Calculated properties

Formula  Case  Functional  Remark  Result
Ag(111) on CaMoO4(112) (scheelite structure)  -  r2SCAN+rVV10  -  spacing 1.80 Å
Cl as an interstitial at the interface of GeO2 on Ge(001)  1.55×10¹⁴ per cm²  HSE06 hybrid DFT  another sort of site lies lower; a nearly equal site gives another shift; includes band bending; an idealized interface; this method failed its lab check  potential step from the dopant (rise of GeO2's bands against Ge's) 0.33 eV
PtSb/Ge (001) Schottky junction  -  r2SCAN with HSE06 band edges  this method failed its lab check  electron barrier 0.70 eV; hole barrier -0.04 eV
La(111) on LaInO3(100) (orthorhombic perovskite structure)  -  r2SCAN+rVV10  the interface didn't stay intact  spacing -0.49 Å
Pnma CaSnO3(100) on Pnnm CaBr2(010)  -  r2SCAN+rVV10 with HSE06 band edges  -  valence offset (film less substrate) -0.88 eV; conduction offset (film less substrate) -2.56 eV
Yb₃Ge₅/Ga₂AsP (110) Schottky junction  -  r2SCAN with HSE06 band edges  this method failed a lab check: a barrier's change between two contacts on one III–V crystal; this method failed a lab check: a barrier's change between two nitrides or other such compounds on Si or Ge  electron barrier 0.91 eV; hole barrier 0.90 eV
P212121 ZnO2H2(001) on Fm-3m Rb2PtCl6(100)  -  r2SCAN+rVV10  -  work of separation 0.32 J/m²; shortest distance across 2.51 Å; interface dipole 1.88 eV
ZnGeO₃ (0001) on top of SeO₂ (100)  -  r2SCAN+rVV10  -  work of separation 0.34 J/m²; shortest distance across 2.06 Å; interface dipole 0.87 eV